With a mean-field microkinetic model on RPBE//rev-vdW-DF2 (worse than guessing on published processes), we obtain for thermal ALD of Ir on Ir(211) using sequential pulses of CpIr(C2H4)2, O₂ and H₂ (doses: 10 Pa for 2 s then 100 Pa for 10 s then 100 Pa for 10 s, with 5 s purges) (remark: this model missed its lab check; every site acts as a step edge in the model; the precursor already loosens a ligand as it lands; the model has no sink for the precursor's carbon, so any that stays limits growth) a lowest temperature of the ALD window (scanned from 50 to 400 °C) of 75 °C.
With a mean-field microkinetic model on rev-vdW-DF2 (worse than guessing on published processes), we obtain for thermal ALD of Ru on Ru(101̄5) using sequential pulses of Ru(acac)3, O₂ and H₂ (doses: 10 Pa for 2 s then 100 Pa for 10 s then 100 Pa for 10 s, with 5 s purges, acac: acetylacetonate) (remark: this model missed its lab check; every site acts as a step edge in the model; the precursor already loosens a ligand as it lands; the model has no sink for the precursor's carbon, so any that stays limits growth; the precursor may go on decomposing, so the real window may end far lower; the film may be impure) a lowest temperature of the ALD window (scanned from 50 to 400 °C) of 125 °C.
With a mean-field microkinetic model on r2SCAN+rVV10//rev-vdW-DF2 (worse than guessing on published processes), we obtain for thermally activated (plasma-free) ALD of NbSi₂ on NbSi₂(101̄2) with Si termination, half-cycles in the order NbF₅, Si₂H₆ (doses: 10 Pa for 2 s then 100 Pa for 10 s, with 5 s purges) (remark: this model missed its lab check; saturation is unsure, as dense layers rebuild the surface; a dose's limit may be the assumed depth at some temperatures) a lowest temperature of the ALD window (scanned from 50 to 400 °C) of 150 °C and a highest temperature of the ALD window (scanned from 50 to 400 °C) of 400 °C.
Calculations on thermal atomic layer deposition of rhodium on Rh(111) from Rh(hfac)(CO)₂ followed by NH₃ and then H₂ (doses: 10 Pa for 2 s then 100 Pa for 10 s then 100 Pa for 10 s, with 5 s purges, hfac: hexafluoroacetylacetonate) with a mean-field microkinetic model on optB88-vdW//rev-vdW-DF2 (worse than guessing on published processes) (remark: this model missed its lab check; the model has no sink for the precursor's carbon, so any that stays limits growth; the window has gaps) yield a lowest temperature of the ALD window (scanned from 50 to 400 °C) of 150 °C.
With a mean-field microkinetic model on r2SCAN+rVV10//rev-vdW-DF2 (worse than guessing on published processes), we obtain for thermal ALD of IrAl on Al/Ir-terminated IrAl(110) from Ir(CH2CHCH2)3, then Al(N(CH3)2)3, then H2 (doses: 10 Pa for 2 s then 100 Pa for 10 s then 100 Pa for 10 s, with 5 s purges) (remark: this model missed its lab check; the model has no sink for the precursor's carbon, so any that stays limits growth) a lowest temperature of the ALD window (scanned from 50 to 400 °C) of 325 °C.
Calculations on thermal ALD of TiSi2 on Si-terminated C54-TiSi2(111) from TiI4, then Si2H6 (doses: 10 Pa for 2 s then 100 Pa for 10 s, with 5 s purges) with a mean-field microkinetic model on optB88-vdW//rev-vdW-DF2 (worse than guessing on published processes) (remark: this model missed its lab check; some by-products' volatility is assumed; saturation is unsure, as dense layers rebuild the surface) yield a lowest temperature of the ALD window (scanned from 50 to 400 °C) of 350 °C and a highest temperature of the ALD window (scanned from 50 to 400 °C) of 400 °C.
Calculations on the [RhCl(CO)₂]2/purge/Si₂H₆/purge sequence for thermal RhSi ALD on MnP-structured RhSi(011) with Si termination (cell axes b < a < c) (doses: 10 Pa for 2 s then 100 Pa for 10 s, with 5 s purges) with a mean-field microkinetic model on optB88-vdW//rev-vdW-DF2 (worse than guessing on published processes) (remark: this model missed its lab check; growth from the precursor alone may be false; the model has no sink for the precursor's carbon, so any that stays limits growth; some by-products' volatility is assumed; saturation is unsure, as dense layers rebuild the surface; a dose's limit may be the assumed depth at some temperatures) yield a lowest temperature of the ALD window (scanned from 50 to 400 °C) of 200 °C.
With a mean-field microkinetic model on optB88-vdW//rev-vdW-DF2 (worse than guessing on published processes), we obtain for thermally activated (plasma-free) ALD of NiSi₂ on NiSi₂(111) with Si termination, half-cycles in the order NiCl₂, Si₂H₆ (doses: 10 Pa for 2 s then 100 Pa for 10 s, with 5 s purges) (remark: this model missed its lab check; growth from the precursor alone may be false; some by-products' volatility is assumed; saturation is unsure, as dense layers rebuild the surface; a dose's limit may be the assumed depth at some temperatures) a lowest temperature of the ALD window (scanned from 50 to 400 °C) of 175 °C and a highest temperature of the ALD window (scanned from 50 to 400 °C) of 300 °C.
Calculations on ABC-type thermal ALD of Mo on Mo(321) (A = MoCp(CO)2(NO), B = O₂, C = H₂) (doses: 10 Pa for 2 s then 100 Pa for 10 s then 100 Pa for 10 s, with 5 s purges) with a mean-field microkinetic model on r2SCAN+rVV10//rev-vdW-DF2 (worse than guessing on published processes) (remark: this model missed its lab check; every site acts as a step edge in the model; the model has no sink for the precursor's carbon, so any that stays limits growth; saturation is unsure, as dense layers rebuild the surface) yield a lowest temperature of the ALD window (scanned from 50 to 400 °C) of 375 °C.
Calculations on thermal ALD of CoSi on Co/Si-terminated CoSi(100) from Co(CH2CHCH2)(CO)3, then Si2Cl6, then H2 (doses: 10 Pa for 2 s then 100 Pa for 10 s then 100 Pa for 10 s, with 5 s purges) with a mean-field microkinetic model on RPBE//rev-vdW-DF2 (worse than guessing on published processes) (remark: this model missed its lab check; growth from the precursor alone may be false; the model has no sink for the precursor's carbon, so any that stays limits growth; near this end, growth that counts as self-limited may still rise with the dose) yield a lowest temperature of the ALD window (scanned from 50 to 400 °C) of 375 °C.
Calculations on the three-pulse thermal ALD process for MoSi₂ with Mo(C₆H₆)₂ first, SiH₄ second and H₂ third on Si-terminated tetragonal MoSi₂(112) (doses: 10 Pa for 2 s then 100 Pa for 10 s then 100 Pa for 10 s, with 5 s purges) with a mean-field microkinetic model on r2SCAN+rVV10//rev-vdW-DF2 (worse than guessing on published processes) (remark: this model missed its lab check; the model has no sink for the precursor's carbon, so any that stays limits growth; saturation is unsure, as dense layers rebuild the surface) yield a lowest temperature of the ALD window (scanned from 50 to 400 °C) of 400 °C.
Calculations on the PtCl₂(CO)₂–purge–Si₃H₈–purge sequence for thermal ALD of PtSi on the Si-terminated PtSi(011) substrate (lattice constants b < a < c) (doses: 10 Pa for 2 s then 100 Pa for 10 s, with 5 s purges) with a mean-field microkinetic model on r2SCAN+rVV10//rev-vdW-DF2 (worse than guessing on published processes) (remark: this model missed its lab check; growth from the precursor alone may be false; the model has no sink for the precursor's carbon, so any that stays limits growth; some by-products' volatility is assumed; saturation is unsure, as dense layers rebuild the surface; a dose's limit may be the assumed depth at some temperatures) yield a lowest temperature of the ALD window (scanned from 50 to 400 °C) of 350 °C.